DFT results

r2SCAN+rVV10, against HSE06's band edges run on AgCuI₂ [I4̄2d], interstitial H (Hᵢ) finished: donor level below the CBM = 2.12 eV, H_i acceptor level above the VBM = 1.12 eV, depth of the defect's deepest level from the nearer band edge = 1.12 eV
r2SCAN+rVV10 run on KSn2Cl5 [I4/mcm] finished: net spin moment = 0.0 μB per atom
r2SCAN meta-GGA run on MgAuIn [P-62m] finished: calculated band gap E_g = 0.0 eV
r2SCAN meta-GGA run on NdSeF [P4/nmm] finished: ΔE_f = -3.2 eV atom⁻¹
r2SCAN meta-GGA run on Dy₂Ru₃Ge₅ [P4/mnc] finished: ΔE_f = -0.7 eV atom⁻¹
band alignment in DD-RSH-CAM (as a correction to r2SCAN+rVV10) run on PbZnF₆ [R3̄], (011̄2) facet, against: GaN finished: DD-RSH-CAM barrier height Φ_e for electrons coming from GaN = -3.63 eV, hole injection barrier from GaN (DD-RSH-CAM) = 7.39 eV, lower of the electron and hole barriers from GaN calculated with DD-RSH-CAM = -3.63 eV
DFT (PBEsol) run on 10 um, 1E16/cm3 doped 3C-BP drift region finished: ΔE vs. binaries = 0.0 meV per atom
r2SCAN+D4 run on ZnSb2O4 [Pbcn] finished: ΔE_f = -1.5 eV atom⁻¹
r2SCAN+rVV10 run on LaSbS [I4/mmm], (001) facet finished: workfunction = 4.4 eV
r2SCAN+D4 run on Mo₃O₂S₇ [Amm2] finished: crystal density = 3.70 g/cm^3, energy relative to competing phases = 77 meV per atom
r2SCAN meta-GGA run on U₂PtC₂ [I4/mmm] finished: ΔE_f = -0.5 eV atom⁻¹
r2SCAN meta-GGA run on KCa(CO3)F [P-6m2] finished: crystal density = 2.64 g/cm^3, energy relative to competing phases = 0 meV per atom, cohesive energy = 5.47 eV atom⁻¹